{"compound": "hydroxylated monoclinic HfO₂(1̄11) surface (2.3 terminal OH/nm², 2.3 bridging OH/nm²)", "system": "surface Hf atom (bonded to 7 O, and to F of the adsorbate; 1.9 Å below the adsorbate-free surface's top heavy atom) beside reacted ClF3 (split into ClF2 (on Hf) and F (on Hf)), at a coverage of 0.76/nm²", "method": "r2SCAN on r2SCAN+rVV10 geometries", "remark": "other products may be lower", "net Bader charge of the hafnium atom in the ground state [e]": 2.67, "final-state Bader charge of Hf, including the core-hole charge [e]": 2.80}
{"compound": "pristine p(2×2)-reconstructed Si(100) with buckled dimers", "system": "Hf atom (bonded to 3 N and 5 C, and to Si of the surface) of intact adsorbed HfCp(NMe2)3, at a coverage of 0.85/nm²", "method": "r2SCAN on r2SCAN+rVV10 geometries", "remark": "partly dissociated, with a bond stretched by over 18%; less sure, as electrons probably drifted into a level that the hole pulls down", "final-state Bader charge of Hf, including the core-hole charge [e]": 1.87, "screening electrons gained by the adsorbate with the core hole (Bader count, which overstates charge transfer)": 0.61}